{"compound": "zinc-blende InP", "space_group": "F-43m", "system": "Bi on In's site", "method": "DD-RSH-CAM", "nearest-neighbour Bi–P distance, charge state +2 [Å]": 2.61, "off-center displacement of Bi (charge state +2) [Å]": 0.03, "nearest-neighbour Bi–P distance, charge state +1 [Å]": 2.65, "off-center displacement of Bi (charge state +1) [Å]": 0.03, "nearest-neighbour Bi–P distance, charge state 0 [Å]": 2.67, "off-center displacement of Bi (charge state 0) [Å]": 0.20}
{"compound": "gallium(III) arsenide (GaAs)", "system": "arsenic vacancy, charge -1, atom: As with 4 Ga at 2.44 to 2.49 Å, 4.0 Å from the defect", "method": "PBEsol ΔSCF on r²SCAN geometries", "remark": "such values missed their lab check; one k-point can split like atoms by about 0.3 eV", "ΔEB(As 3d) relative to the perfect crystal [eV]": -0.37}
{"compound": "bare tungsten(110)", "system": "reaction HfCp(NMe2)3 → C11H22HfN3* + H* (by C-H scission; HfCp(NMe2)3 = (cyclopentadienyl)tris(dimethylamido)hafnium) at a full inhibitor layer of methanethiol (bound by MeSH → CH3S* + ½ H2; 8.1 per nm²), less one molecule per cell,, 1.48 nm² supercell, gas pressure 10 Pa", "method": "transition-state theory on optB88-vdW//r²SCAN+rVV10", "remark": "not checked against measurements; an unconfirmed saddle; the reference layer relaxed to a lower form; with estimated vibrations", "kB T² d ln k/dT for the reaction from the adsorbed state at 250 °C [eV]": 2.34, "common logarithm of the forward reaction rate coefficient (per second, from the adsorbed state) at 250 °C": -14.3, "log10 of the probability of reaction per gas-surface collision at 250 °C": -26.1}
{"compound": "gas-phase dissociation SiF2(OEt)⁻ → SiF(OEt)⁻ + F", "method": "ωB97M-V//ωB97X-D3(BJ)", "remark": "not checked against measurements", "dissociation energy D_0 [eV]": 6.59}
{"compound": "IGZO (InGaZnO4)", "space_group": "#10", "system": "interstitial fluorine atom neighboring an interstitial fluorine atom, Ga and Zn ordered in rows, charge -1, spin 1/2, about Cs symmetry, nucleus: F with 1 Ga at 1.89 Å and 1 Zn at 1.99 Å, part of the defect, 2.61 Å from the atom with the most spin, mean of 2 alike", "method": "PBEsol on HSE06 geometries", "remark": "this charge is never the stable one; in a test radical the isotropic part was over 25% off the all-electron value", "a_iso(¹⁹F) [MHz]": -9.23, "¹⁹F axial hyperfine parameter (A∥ − a_iso)/2 [MHz]": 12.5}
{"compound": "reaction Ru(tmm)* → Ru(CH2C(CH)CH2)* + H* on Ru(0001) precovered with 11.8 O per nm²", "system": "1.02 nm² cell, tmm: trimethylenemethane", "method": "r²SCAN+rVV10//rev-vdW-DF2", "remark": "the same calculation in rev-vdW-DF2 missed its lab check on clean surfaces' barriers; the layer rearranges into a higher form than its reference, and a lower one may exist; it binds differently on the clean surface", "transition-state destabilization relative to the clean surface, both energies referenced to the gas (positive = less stable) [eV]": 2.60}
{"compound": "clean Si(001)-(2×1) surface", "system": "band of the symmetric Si-Cl stretch of Cl bonded to Si (mixed with the motion of the slab's own bonds; Si-Si stretch of Si bonded to two Cl and two Si; one mode per cell) at the reacting site after the step SiCl2(g) → SiCl2* (at the two atoms of one dimer (bare Si and bare Si)), slab model with a cell area of 2.4 nm²", "method": "r²SCAN+rVV10", "remark": "the product may have lower forms; less sure, as it couples to atoms that were held", "harm. freq. [cm^-1]": 405}
{"compound": "amorphous SiO2 with 4.1×10¹⁴ OH/cm²", "system": "reaction O-H* + MoCl5 → O-MoCl4* + HCl at a full inhibitor layer of butylphosphonic acid (bound by BuPO3H2 + OH* → PC4H10O3* + H2O; 3.4 per nm²), less one molecule per cell,, 1.45 nm² supercell, gas pressure 10 Pa", "method": "transition-state theory on r²SCAN+rVV10", "remark": "not checked against measurements; from a constrained structure, not a true saddle; one patch of a glass that a learned potential made; the slab has a lower form; with estimated vibrations", "base-10 logarithm of the Arrhenius A factor for reaction from the adsorbed precursor state in s⁻¹ at 400 °C": 13.2, "common logarithm of the forward reaction rate coefficient (per second, from the adsorbed state) at 400 °C": -1.4}
{"compound": "*SiHN(C(CH3)(NCH(CH3)2))(CH(CH3)2) → *iPr-amd + *SiH step on copper (111)", "system": "iPr-amd: N,N'-diisopropylacetamidinate", "method": "RPBE//rev-vdW-DF2", "remark": "not checked against measurements", "reaction energy at infinite separation of the adsorbed species [eV]": 0.60}
{"compound": "half-slipped configuration for 1/6[11-2] slip on (111) in a random fcc Cu0.917Ti0.083 alloy", "system": "without solute segregation", "method": "r2SCAN", "remark": "not checked against measurements; a lower, probably false magnetic state was set aside; this method probably overstates the magnetism", "generalized stacking fault energy [mJ/m²]": 157}
{"compound": "beta-silicon nitride", "space_group": "#176", "system": "nitrogen–silicon divacancy, q = 0, S = 1/2, 3-fold coordinated N site with a mean Si–N distance of 1.73 Å, approximate Cs symmetry", "method": "PBEsol on HSE06 geometries", "summed spin population Σρ(N) [electrons]": 0.96, "summed spin population Σρ(Si) [electrons]": 0.04}
{"compound": "amorphous In-Ga-O with In:Ga = 1:5", "system": "Ga atom (bonded to 5 O; 3.88 Å from the defect) at an O vacancy (charge +2; the missing O was bonded to 3 Ga; nearest metals Ga at 2.0 Å, Ga at 2.1 Å, Ga at 2.5 Å, In at 3.0 Å and Ga at 3.3 Å)", "method": "LAK on r²SCAN geometries", "remark": "such values missed their lab check; a learned potential made the glass", "gallium-71 quadrupolar coupling C_Q [MHz]": -14.8}
{"compound": "amorphous oxide with a metal composition of In:Ga:Zn = 1:2:1", "system": "Zn atom (bonded to 4 O; 3.83 Å from the defect) at an O vacancy holding one H (charge -1; as H on metal; the missing O was bonded to 3 Ga; nearest metals In at 1.6 Å, Zn at 1.7 Å, In at 2.6 Å, Ga at 2.7 Å and Zn at 3.9 Å)", "method": "r2SCAN", "remark": "not checked against measurements; a learned potential made the glass; metals trap two of the electrons, and in HSE06 such forms are almost never as stable as charge +1; without the cell's charged background, about 0.2 eV higher per unit of positive charge; with the core hole its sign may differ", "Zn 1s BE shift (initial state only) vs. mean Zn BE of the defect-free film [eV]": 0.44, "Zn 1s binding energy shift in the initial-state approximation, relative to the same atom without the defect [eV]": 0.28}
{"compound": "oxidative attack of HO2⁻ on the Si–Si bond of the Si(OH)F2–SiH3 cluster model of Si in water", "system": "3 additional explicit water molecules, 1 M etchant, stepwise oxidation", "method": "PBE0-D3(BJ)/SMD//B3LYP-D4", "remark": "this method missed its lab check", "maximum Gibbs energy rise from the reactants or any minimum to a later transition state at 25 °C [kJ/mol]": 33.9, "log10 of the per-bond transition state theory rate in s⁻¹ at 25 °C in 1 M etchant": 6.9}
{"compound": "an O vacancy holding two H in amorphous In-Ga-Zn oxide (In:Ga:Zn = 1:1:2)", "system": "mean over sites", "method": "HSE06 + transition-state theory with r²SCAN prefactors", "remark": "a learned potential made the glass; not checked against measurements; in r2SCAN it would probably ionise first at some sites", "log10 of the rate per second for two metal-bound H converting to H2, lowest-barrier path, charge 0, at 100 °C": -2.6, "log10 of the rate per second for two metal-bound H converting to H2, lowest-barrier path, charge 0, at 250 °C": 2.0, "log10 of the rate per second for two metal-bound H converting to H2, lowest-barrier path, charge 0, at 400 °C": 4.5}
{"compound": "clean (110) surface of molybdenum", "system": "O atom (bonded to C; one of 3 alike) of intact adsorbed W(CO)6, θ = 0.89 nm⁻²", "method": "r²SCAN on r²SCAN+rVV10 geometries", "remark": "partly dissociated, with a bond stretched by over 18%", "O Bader charge (ground state) [e]": -1.12, "range of initial-state O 1s core-level shifts among like atoms (max − min) [eV]": 0.23}
{"compound": "perovskite (SrTiO3)_4 cell with Al occupying 1 and Nb occupying 1 of the Ti positions", "system": "lowest arrangement found, stress-free, space group P4/m, pseudocubic axes a ≤ b ≤ c, single domain at 0 K and fixed strain", "method": "r²SCAN+rVV10 with PBEsol's Born charges and ε∞", "remark": "this method missed its lab check; functionals disagree over twofold along one direction; omits the quantum motion that keeps real SrTiO3 non-polar", "isotropic average of the static dielectric tensor": 134, "a-axis static dielectric constant": 119, "total (electronic + ionic) dielectric constant along b": 119, "static εr along c": 164}
{"compound": "RuAl (110) face, CsCl-type, carrying 4.0 deposited chlorine atoms per square nanometre, put down at random and annealed", "system": "averaged over 2 independent structures, in-plane cell area 101 Å²", "method": "r2SCAN", "remark": "not checked against measurements", "k∥-conserving fraction of electron reflection": 0.61, "interband reflection fraction for electrons": 0.37}
{"compound": "the reaction C2H6* → C2H5* + H* on Al/Rh-terminated RhAl(110)", "method": "optB88-vdW//rev-vdW-DF2", "remark": "the same calculation in rev-vdW-DF2 missed its lab check", "activation energy (Ea) relative to the adsorbed reactant state [eV]": 0.91, "Ea,app (from the gas-phase reactant) [eV]": 0.62}
{"compound": "fluorinated α-Al2O3 (0001) surface with an F coverage of 10.2 nm⁻²", "system": "ligand transfer F* + TiCl4 → Cl* + TiFCl3, which hands Cl to a top Al atom (originally bonded to 2 O and 2 F), in-plane supercell area: 1.37 nm2", "method": "transition-state theory on r²SCAN+rVV10", "remark": "this method missed its lab check on barriers; a higher saddle may lie on the way; a lower path may exist; the products lie above the transition state; the starting site has a lower form", "log10(k/s⁻¹) from the adsorbed state at 150 °C": 11.8, "log10(k/s⁻¹) from the adsorbed state at 250 °C": 12.0, "log10(k/s⁻¹) from the adsorbed state at 350 °C": 12.1}
{"compound": "wurtzite ZnO with Mg on 50% of the cation sites", "system": "(0001) film at -3% biaxial strain, one quasi-random Zn24Mg24O48 cell, single domain", "method": "r²SCAN+rVV10", "remark": "this method missed its lab check", "piezoelectric charge constant d33,f of a clamped film, perpendicular to the film plane [pm/V]": 4.26}
{"compound": "amorphous In-Zn-O with In:Zn = 1:2", "system": "O atom (of a hydroxyl; neighbours Zn at 2.02 Å (which has 4 O), In at 2.16 Å (5 O), In at 2.34 Å (6 O); H at 1.010 Å; 1.01 Å from the defect) at interstitial H (charge +1; as a hydroxyl; nearest metals Zn at 2.4 Å, Zn at 2.6 Å, Zn at 2.6 Å, In at 2.7 Å and In at 2.8 Å)", "method": "HSE06 on r²SCAN geometries", "remark": "such values missed their lab check; a learned potential made the glass; the sign means little, as η is near 1", "nuclear quadrupole coupling constant C_Q of ¹⁷O [MHz]": 4.27, "electric field gradient asymmetry parameter": 0.94}
{"compound": "MnP-type NiSi(010) with a flat, clean surface", "system": "primitive surface cell", "method": "r²SCAN + Boltzmann transport", "remark": "this method missed its lab check on pure metals", "1 - p (0 for a specular surface)": 0.370, "(ρ_film − ρ0)·t/2 for a thick film with two identical surfaces, averaged over current directions [μΩ cm nm]": 8.03, "excess resistivity × film thickness per surface, thick-film limit, for current flow along [100] [μΩ cm nm]": 5.07, "excess resistivity × film thickness per surface, thick-film limit, for current flow along [001] [μΩ cm nm]": 11.00, "diffuse scattering fraction 1 - p before relaxation (0 for specular scattering)": 0.315, "resistivity size-effect coefficient per surface, Δρ × t, thick-film limit, diffuse limit (p = 0) [μΩ cm nm]": 21.69}
{"compound": "unsupported 7-cation-layer Hf0.5Zr0.5O2 (001) slab cleaved from the tetragonal P42/nmc phase", "system": "Miller indices referred to a 3.6 × 3.6 × 5.2 Å cell, alternating Hf and Zr planes, clean surface", "method": "HSE06 on r²SCAN+rVV10 geometries", "remark": "not checked against measurements", "E_surf (mean of both faces) [J/m2]": 1.3, "ΔE vs. bulk monoclinic (P21/c) [meV per cation]": 420.9, "energy of the uncleaved crystal above the bulk monoclinic phase (space group P21/c) [meV per cation]": 124.3, "magnitude of the vacuum potential step across the slab [eV]": 0.01}